First-principles data

HSEsol gives the (010) face of Bi₃SeS₃ (P2₁/m, #11) (3.8 Å film) a computed band-gap energy of 0.00 eV.
HSE06 predicts that Ti₄Co₅Ir₃ (Pm, #6) (remark: doubtful: it relaxed to a cell whose proportions differ from the given one's by over 8%) has a computed band-gap energy of 0.00 eV.
HSE06+D3(BJ) gives SiSbTe2S (P1) a computed band-gap energy of 1.02 eV.
HSEsol predicts that the (0001) surface of Ca2Mg4Zn (R-3m) (14.8 Å film) has a computed band-gap energy of 0.00 eV.
HSEsol predicts that the (100) face of Ga₅As₂Sb₃ (I-4m2, #119) (4.2 Å film) has a computed band-gap energy of 1.37 eV.
HSE06 gives Sc₄GaGeC₂ (P-6m2, #187) a computed band-gap energy of 0.00 eV.
r2SCAN gives a slab cut parallel to the (010) plane of Ba₅ZnIn₂ (about 7 Å thick (on the ordered crystal's own axes), with Sr for the outermost Ba) a computed band-gap energy of 0.00 eV.
HSE12 gives a sheet of SbSe2 (C2/m) (1 layer) a computed band-gap energy of 1.90 eV.